First-principles data

Q: What does PBEsol0 give for ZrSiO4 (space group P2)?
A: The calculated band gap is 7.21 eV.
Experiment gives ZrSiO4 (phase not stated) a band gap of 6.5 eV (approximate).

Task: estimate the PBE+D3(BJ) result for trigonal Re2S3Te (space group P3m1).
Answer: calculated band gap 0.00 eV

Task: estimate the PBEsol result for hexagonal Lu4P2O3 (space group P-6m2) (keeping the La4P2O3 lattice).
Answer: mean distance to the nearest neighbour 2.498 Å and mean distance from the Lu site to its first shell of neighbours 2.485 Å

Q: What does MACE-MPA-0 (machine-learned potential) give for tetragonal AgGaSn (space group I4mm) ((001) in-plane biaxial strain of +2%)?
A: The volume is 21.8 Å³/atom.